Sc₃SnO [#221], neutral V_Sc center, 35-atom cell, chemical potentials of the pure elements / r2SCAN meta-GGA / defect formation enthalpy ΔHf: -0.02 eV
Co5Cu3 [Fmm2], neutral Co-on-Cu antisite (site 2 of 2), 32-atom cell, Co-rich / r2SCAN meta-GGA / defect formation enthalpy ΔHf: 0.02 eV